{"formula": "quartz (SiO2)", "sg": "P3221, no. 154", "case": "C on the Si site complexed with a native O interstitial", "xc": "r2SCAN", "remark": "C_Si–O_i(-2) is lower with its parts further apart", "transition level above valence band (0/-2) [eV]": 3.88}
{"formula": "monoclinic AgAuCl4", "sg": "C2/c, no. 15", "case": "O on the Cl site, site 8f at 0.12 0.02 0.41, in equilibrium with the phases into which the crystal would decompose", "xc": "r2SCAN+rVV10 with HSE06 band edges", "formation energy with Fermi level in mid gap [eV]": 1.86}